First-principles data

Ca3 Li4 (I4/mmm, no. 139) by vdW-DF-cx => formation energy per atom 0.01 eV/atom
NiCd (Fd-3m) by r2SCAN meta-GGA => largest site-resolved magnetic moment 0.64 μB, saturation magnetisation μ_0M_s 0.18 T, modulus of the electron spin polarization P(EF) 23 %, energetic preference for ferromagnetism over the lowest-lying alternative ordering 14 meV per magnetic atom